Simulation summary

(110) bcc potassium surface, 3.7 Å film
functional: GGA-PBEsol
remark: doubtful
average nearest-neighbor distance ⟨d$_{NN}$⟩: 4.465 Å
minimum interatomic distance: 4.465 Å

zirconium titanate (ZrTiO$_4$) in I$\bar{4}$m2, tetragonal, (100) face, 3.9 Å film
functional: GGA-PBE
average nearest-neighbor distance ⟨d$_{NN}$⟩: 1.912 Å
z$_{max}$ − z$_{min}$ of the slab's atomic positions: 3.258 Å
minimum interatomic distance: 1.795 Å

(010) HfTiSi$_4$ surface in Amm2, orthorhombic, 5.4 Å film
functional: GGA-PBE
average nearest-neighbor distance ⟨d$_{NN}$⟩: 2.517 Å
z$_{max}$ − z$_{min}$ of the slab's atomic positions: 3.910 Å
minimum interatomic distance: 2.374 Å

(11$\bar{2}$0) CdHgSe$_2$ surface in P3m1, trigonal, 8.7 Å film
functional: GGA-PBEsol
average nearest-neighbor distance ⟨d$_{NN}$⟩: 2.592 Å
z$_{max}$ − z$_{min}$ of the slab's atomic positions: 6.892 Å
minimum interatomic distance: 2.566 Å

(110) TiCrN$_2$ surface in P4/mmm, tetragonal, 8.3 Å film
functional: GGA-PBEsol
average nearest-neighbor distance ⟨d$_{NN}$⟩: 2.012 Å
z$_{max}$ − z$_{min}$ of the slab's atomic positions: 6.320 Å
minimum interatomic distance: 1.936 Å

(111) L12 TiPd$_3$ surface, 6.7 Å film
functional: GGA-PBEsol
average nearest-neighbor distance ⟨d$_{NN}$⟩: 2.663 Å
z$_{max}$ − z$_{min}$ of the slab's atomic positions: 4.421 Å
minimum interatomic distance: 2.631 Å

Zn$_3$SiGe$_2$S$_9$, 2D slab
functional: GGA-PBEsol
average nearest-neighbor distance ⟨d$_{NN}$⟩: 2.304 Å
vertical distance between the top and bottom atoms: 6.002 Å
lattice parameter a: 6.069 Å
mean bond length at the Si site for 6-fold coordination: 2.325 Å
mean bond length at the Ge site for 6-fold coordination: 2.472 Å

TaNbGa6 in C2/m, (010) surface, 7.7 Å film
functional: GGA-PBE
average nearest-neighbor distance ⟨d$_{NN}$⟩: 2.648 Å
z$_{max}$ − z$_{min}$ of the slab's atomic positions: 6.090 Å
minimum interatomic distance: 2.618 Å

4H-tin disulfide in P6$_3$mc, hexagonal, 2D slab, 3 layers
functional: PBE+D3(BJ)
average nearest-neighbor distance ⟨d$_{NN}$⟩: 2.584 Å
vertical distance between the top and bottom atoms: 14.65 Å
mean interlayer d-spacing: 5.843 Å

(001) orthorhombic calcium fluoride surface, 3.5 Å film
functional: GGA-PBEsol
average nearest-neighbor distance ⟨d$_{NN}$⟩: 2.219 Å
z$_{max}$ − z$_{min}$ of the slab's atomic positions: 1.964 Å
minimum interatomic distance: 2.219 Å

AlN in Fm-3m, (110) surface, 22.9 Å film
functional: GGA-PBEsol
average nearest-neighbor distance ⟨d$_{NN}$⟩: 1.994 Å
z$_{max}$ − z$_{min}$ of the slab's atomic positions: 21.39 Å
minimum interatomic distance: 1.928 Å

Be2B, (111) film, about 11 Å thick, with Ti for the outermost Be
functional: GGA-PBE
average nearest-neighbor distance ⟨d$_{NN}$⟩: 2.012 Å
vertical distance between the top and bottom atoms: 10.23 Å
substituent–host nearest-neighbor distance in the film: 2.163 Å